When Au$_{3}$NbTa in No. 63 is calculated with r2SCAN-L, the volume is 18 A^3/atom.